When Sr2AuSi (Amm2) is calculated with rev-vdW-DF2, the atomic volume is 28.9 Å³/atom. We ran mBEEF on MgTaIr2 (P4/mmm, tetragonal) and found that its atomic volume is 15.1 Å³/atom. When La2Au4ZnGaIn2 (C222, orthorhombic) is calculated with AM05, the atomic volume is 22.2 Å³/atom. When Zn2STe (R3m, rhombohedral) is calculated with DFT (PBEsol), the atomic volume is 23.4 Å³/atom.